Formula, Symmetry, Method, Formation energy [eV per atom]
SbSe, C2/m, LDA, -0.1